Calculations on V_O defect in amorphous InGaZnO4 with a low density of 5.24 g/cm³ with HISS (remark: a learned potential made the glass; not checked against measurements) yield a standard deviation over samples of the transition level (+2/0, between each charge's most stable site) of 0.17 eV.